Calculated properties

Q: What does r²SCAN give for RbYZnTe3 in Cmcm?
A: The high-frequency dielectric constant ε_∞ (r2SCAN) is 6.17.

Q: What does r²SCAN give for Na₇B₃N₃Cl₇ in Pmm2?
A: The high-frequency dielectric constant ε_∞ (r2SCAN) is 2.54.

Task: estimate the r²SCAN result for yttrium oxide hydroxide in P2₁/m.
Answer: high-frequency dielectric constant ε_∞ (r2SCAN) 3.50

Task: estimate the r²SCAN result for K3VO4 in Pnma.
Answer: high-frequency dielectric constant ε_∞ (r2SCAN) 2.69

Q: What does r²SCAN give for ordered K₀.₅Li₀.₅BiO₃ in P3̄1m?
A: The high-frequency dielectric constant ε_∞ (r2SCAN) is 3.39.